Calculated properties

Within PBEsol, antipolar orthorhombic (Pbca) HfO2 with Al on 6.25% of the cation sites and Nb on 6.25% of the cation sites (stress-free, one quasi-random Hf28Al2Nb2O64 cell) (remark: not checked against measurements) is found to have a relative energy with respect to the ferroelectric Pca2_1 phase of 1.5 meV per formula unit.
Within r²SCAN+rVV10, antipolar orthorhombic (Pbca) HfO2 co-doped with 6.25 cat.% Y and 6.25 cat.% Ta (stress-free, one quasi-random Hf28Y2Ta2O64 cell) (remark: not checked against measurements) is found to have a relative energy with respect to the ferroelectric Pca2_1 phase of -19.2 meV per formula unit.
Within HSE06 on r²SCAN+rVV10 geometries, ZrO2 in the tetragonal P42/nmc structure with Be replacing 6.25% of the cations, charge-balanced by vacancies on 3.12% of the O sites (stress-free, one quasi-random Zr30Be2O62 cell) (remark: the same calculation in r2SCAN+rVV10 missed its lab check) is found to have a relative energy with respect to the ferroelectric Pca2_1 phase of -28.7 meV per formula unit.
antipolar orthorhombic Pbca Hf0.5Zr0.5O2 with a titanium cation fraction of 25% (stress-free, one quasi-random Hf12Zr12Ti8O64 cell) was studied in HSE06 on r²SCAN+rVV10 geometries (remark: not checked against measurements), where its relative energy with respect to the ferroelectric Pca2_1 phase equals 6.0 meV per formula unit.
Within PBEsol, m-ZrO2 (space group P21/c) with substitutional Gd at 6.25% and Ce at 3.12% of cation sites plus charge-compensating vacancies at 1.56% of O sites (stress-free, one quasi-random Zr29Gd2CeO63 cell) (remark: not checked against measurements) is found to have a relative energy with respect to the ferroelectric Pca2_1 phase of -28.9 meV per formula unit.
(Lu,Ta)-codoped HfO2 in the non-polar Pbcn phase, with Lu on 6.25% and Ta on 6.25% of cation sites (stress-free, one quasi-random Hf28Lu2Ta2O64 cell) was studied in LDA (remark: not checked against measurements), where its relative energy with respect to the ferroelectric Pca2_1 phase equals 117.6 meV per formula unit.
Hf0.5Zr0.5O2, tetragonal, S.G. P42/nmc, cation sites 6.25% Al and 6.25% Ta (stress-free, one quasi-random Hf14Zr14Al2Ta2O64 cell) was studied in PBEsol (remark: the same calculation in r2SCAN+rVV10 missed its lab check; the tetragonal cell is distorted, and is tetragonal only on average), where its relative energy with respect to the ferroelectric Pca2_1 phase equals 17.7 meV per formula unit.
Within r²SCAN+rVV10, the tetragonal polymorph of HfO2 (P42/nmc) with 50% of its cations replaced by Zr so that one cation plane normal to the polar phase's a axis is filled before the adjacent one is started (stress-free, Hf16Zr16O64 cell) (remark: this method missed its lab check) is found to have a relative energy with respect to the ferroelectric Pca2_1 phase of 54.2 meV per formula unit.
Within LDA, monoclinic Hf0.5Zr0.5O2, space group P21/c, doped with samarium (12.5% of cation sites) and containing 3.12% compensating oxygen vacancies (stress-free, one quasi-random Hf14Zr14Sm4O62 cell) (remark: not checked against measurements; the polar phase is strongly distorted) is found to have a relative energy with respect to the ferroelectric Pca2_1 phase of -5.8 meV per formula unit.
Within HSE06 on r²SCAN+rVV10 geometries, antipolar orthorhombic (Pbca) Hf0.25Zr0.75O2 with Ce on 6.25% of the cation sites (stress-free, one quasi-random Zr23Hf7Ce2O64 cell) (remark: not checked against measurements) is found to have a relative energy with respect to the ferroelectric Pca2_1 phase of -5.2 meV per formula unit.
tetragonal (P42/nmc) ZrO2 with Te on 6.25% of the cation sites (stress-free, one quasi-random Zr30Te2O64 cell) was studied in PBEsol (remark: the same calculation in r2SCAN+rVV10 missed its lab check), where its relative energy with respect to the ferroelectric Pca2_1 phase equals 43.0 meV per formula unit.
monoclinic Hf0.5Zr0.5O2 of space group P21/c doped with La at a 6.25% cation-site fraction and F at a 3.12% anion-site fraction (stress-free, one quasi-random Hf15Zr15La2O62F2 cell) was studied in HSE06 on r²SCAN+rVV10 geometries (remark: not checked against measurements), where its relative energy with respect to the ferroelectric Pca2_1 phase equals -49.0 meV per formula unit.
(Sc,Ta)-codoped HfO2 in the non-polar Pbcn phase, with Sc on 3.12% and Ta on 3.12% of cation sites (stress-free, one quasi-random Hf30ScTaO64 cell) was studied in r²SCAN+rVV10 (remark: not checked against measurements), where its relative energy with respect to the ferroelectric Pca2_1 phase equals 59.0 meV per formula unit.
antipolar orthorhombic Pbca Hf0.5Zr0.5O2 with a germanium cation fraction of 9.38% (stress-free, one quasi-random Zr15Hf14Ge3O64 cell) was studied in HSE06 on r²SCAN+rVV10 geometries (remark: not checked against measurements), where its relative energy with respect to the ferroelectric Pca2_1 phase equals 48.5 meV per formula unit.
Within HSE06 on r²SCAN+rVV10 geometries, antipolar o-ZrO2 (Pbca) containing 3.12% La and 3.12% Y on a cation basis plus compensating V_O on 1.56% of the O sublattice (stress-free, one quasi-random Zr30LaYO63 cell) (remark: not checked against measurements) is found to have a relative energy with respect to the ferroelectric Pca2_1 phase of -6.6 meV per formula unit.
ZrO2:Sr (monoclinic P21/c, 6.25 cat.% Sr, compensating V_O at 3.12% of O sites, dopants sequentially filling adjacent cation planes ⊥ polar-phase c axis) (stress-free, Zr30Sr2O62 cell) was studied in LDA (remark: not checked against measurements), where its relative energy with respect to the ferroelectric Pca2_1 phase equals -28.6 meV per formula unit.
tin-doped Hf0.5Zr0.5O2, monoclinic P21/c polymorph, 12.5% cation-site doping (stress-free, one quasi-random Hf14Zr14Sn4O64 cell) was studied in r2SCAN (remark: not checked against measurements), where its relative energy with respect to the ferroelectric Pca2_1 phase equals -44.4 meV per formula unit.
Within PBEsol, antipolar orthorhombic (Pbca) ZrO2 with Gd on 6.25% of the cation sites and F on 3.12% of the anion sites (stress-free, one quasi-random Zr30Gd2O62F2 cell) (remark: not checked against measurements) is found to have a relative energy with respect to the ferroelectric Pca2_1 phase of -8.1 meV per formula unit.
tetragonal (P42/nmc) HfO2 with Gd on 12.5% of the cation sites and Nb on 12.5% of the cation sites (stress-free, one quasi-random Hf24Gd4Nb4O64 cell) was studied in r²SCAN+rVV10 (remark: this method missed its lab check), where its relative energy with respect to the ferroelectric Pca2_1 phase equals -1.6 meV per formula unit.
antipolar orthorhombic Pbca ZrO2 with a cerium cation fraction of 25% (stress-free, one quasi-random Zr24Ce8O64 cell) was studied in r²SCAN+rVV10 (remark: not checked against measurements; the polar phase is strongly distorted), where its relative energy with respect to the ferroelectric Pca2_1 phase equals 3.0 meV per formula unit.
Within HSE06 on r²SCAN+rVV10 geometries, antipolar orthorhombic Pbca HfO2 with a tellurium cation fraction of 3.12% (stress-free, one quasi-random Hf31TeO64 cell) (remark: not checked against measurements) is found to have a relative energy with respect to the ferroelectric Pca2_1 phase of -8.6 meV per formula unit.
non-polar orthorhombic (Pbcn) Hf0.5Zr0.5O2 with Te on 3.12% of the cation sites (stress-free, one quasi-random Zr16Hf15TeO64 cell) was studied in HSE06 on r²SCAN+rVV10 geometries (remark: not checked against measurements), where its relative energy with respect to the ferroelectric Pca2_1 phase equals 26.0 meV per formula unit.
monoclinic (P21/c) HfO2 with Ba on 6.25% of the cation sites and compensating vacancies on 3.12% of the O sites (stress-free, one quasi-random Hf30Ba2O62 cell) was studied in r2SCAN (remark: not checked against measurements), where its relative energy with respect to the ferroelectric Pca2_1 phase equals -14.8 meV per formula unit.
yttrium- and fluorine-doped tetragonal HfO2 (space group P42/nmc) with Y on 12.5% of the cation sites and F on 6.25% of the anion sites (stress-free, one quasi-random Hf28Y4O60F4 cell) was studied in HSE06 on r²SCAN+rVV10 geometries (remark: the same calculation in r2SCAN+rVV10 missed its lab check; the tetragonal cell is distorted, and is tetragonal only on average), where its relative energy with respect to the ferroelectric Pca2_1 phase equals 32.4 meV per formula unit.
the nonpolar Pbcn phase of HfO2 with 3.12% of the cations replaced by La, 3.12% by Gd and 1.56% of the O atoms removed for charge neutrality (stress-free, one quasi-random Hf30LaGdO63 cell) was studied in HSE06 on r²SCAN+rVV10 geometries (remark: not checked against measurements), where its relative energy with respect to the ferroelectric Pca2_1 phase equals 16.1 meV per formula unit.
Within LDA, Pbcn-phase HfO2 with Sn substituting 6.25% of the cations (stress-free, one quasi-random Hf30Sn2O64 cell) (remark: not checked against measurements) is found to have a relative energy with respect to the ferroelectric Pca2_1 phase of 98.6 meV per formula unit.
Within HSE06 on r²SCAN+rVV10 geometries, antipolar orthorhombic (Pbca) ZrO2 with Al on 3.12% of the cation sites, Ga on 3.12% of the cation sites and compensating vacancies on 1.56% of the O sites (stress-free, one quasi-random Zr30AlGaO63 cell) (remark: not checked against measurements) is found to have a relative energy with respect to the ferroelectric Pca2_1 phase of 11.2 meV per formula unit.
(Ga, Nb) co-doped monoclinic HfO2 (P21/c) with 12.5% Ga and 12.5% Nb on the cation sites (stress-free, one quasi-random Hf24Ga4Nb4O64 cell) was studied in HSE06 on r²SCAN+rVV10 geometries (remark: not checked against measurements), where its relative energy with respect to the ferroelectric Pca2_1 phase equals -67.6 meV per formula unit.
monoclinic HfO2 of space group P21/c doped with V at a 6.25% cation-site fraction and N at a 3.12% anion-site fraction (stress-free, one quasi-random Hf30V2O62N2 cell) was studied in LDA (remark: not checked against measurements), where its relative energy with respect to the ferroelectric Pca2_1 phase equals -54.6 meV per formula unit.
Within HSE06 on r²SCAN+rVV10 geometries, antipolar orthorhombic (Pbca) ZrO2 with Zn on 9.38% of the cation sites and compensating vacancies on 4.69% of the O sites (stress-free, one quasi-random Zr29Zn3O61 cell) (remark: not checked against measurements) is found to have a relative energy with respect to the ferroelectric Pca2_1 phase of -12.4 meV per formula unit.
Within r²SCAN+rVV10, Sn-substituted ZrO2 with the tetragonal P42/nmc structure and an Sn cation fraction of 12.5% (stress-free, one quasi-random Zr28Sn4O64 cell) (remark: this method missed its lab check) is found to have a relative energy with respect to the ferroelectric Pca2_1 phase of 21.1 meV per formula unit.
ZrO2, tetragonal, S.G. P42/nmc, cation sites 3.12% Lu and 3.12% Ta (stress-free, one quasi-random Zr30LuTaO64 cell) was studied in LDA (remark: the same calculation in r2SCAN+rVV10 missed its lab check), where its relative energy with respect to the ferroelectric Pca2_1 phase equals 11.3 meV per formula unit.